Crystal; System; Theory; Remark; Reaction energy (each species adsorbed separately) [eV]
the reaction Ru(PhEt)(chd)* → Ru(chd)* + PhEt* on Ru(10-15); PhEt: ethylbenzene, chd: 1,3-cyclohexadiene; r2SCAN+rVV10//rev-vdW-DF2; "this method puts whole depositions too far uphill; a bond is so stretched that an adsorbate may be little more than its pieces"; -0.73